First-principles data

* Ba2RuNbO6 (P4/mmm), (110) plane strained biaxially by +1.5%: PBEsol net magnetic moment 0.1 μB/atom
* Fe3Ni4Hg (Pmmm), +1.6% biaxial strain in (001), no Poisson relaxation: vdW-DF-cx net magnetic moment 1.3 μB/atom
* NaMnBi (P4/nmm), (110) plane strained biaxially by -1.5%: LDA net magnetic moment 0.0 μB/atom
* CdCuO2 (P3m1), uniaxial strain ∥ [0001]: +2.4%: RPBE+D3 net magnetic moment 0.2 μB/atom
* SrRuO3 (I4/mcm), uniaxial strain ∥ [100]: +1.5%: PBE net magnetic moment 0.4 μB/atom; vs lab value: unstrained SrRuO3 (Pnma): saturation moment per atom = 0.32 μB
* MnFePt6 (P4/mmm), (100) plane strained biaxially by +0.8%: PBEsol net magnetic moment 1.1 μB/atom
* NiO, isolated sheet: LDA+U net magnetic moment 0.6 μB/atom
* Ti2CrN3 (Immm): PBEsol net magnetic moment 0.3 μB/atom